(NO<sub>2</sub>)PtF<sub>6</sub> in Cmmm, no. 65 / r2SCAN, with a whole hole / X-ray absorption cross section at the first maximum of the nitrogen K edge in the full-core-hole approximation: 7.486 Mb